{"compound": "reaction Al(C2H5)3* → Al(C2H5)2* + C2H5* on Al-terminated θ-CuAl2(001) precovered with 1.1 dmap per nm²", "system": "1.83 nm² cell, dmap: 1-dimethylamino-2-propoxide", "method": "RPBE//rev-vdW-DF2", "remark": "the saddle has no imaginary mode on a rigid slab; the saddle is mainly another motion than the bond's breaking; the clean surface's cell may differ in width", "transition-state destabilisation relative to the clean surface, both energies referenced to the gas (positive = less stable) [eV]": 0.23}
{"compound": "CH₃OH(ad) → CH₃O(ad) + H(ad) on EtCp/Ru(0001) (EtCp precoverage 1.9 × 10¹⁴ cm⁻²)", "system": "cell cross-section 1.59 nm^2", "method": "rev-vdW-DF2", "remark": "this method missed its lab check on clean surfaces' barriers; it binds differently on the clean surface; the clean surface's cell may differ in width", "transition-state destabilisation relative to the clean surface, both energies referenced to the gas (positive = less stable) [eV]": 0.07}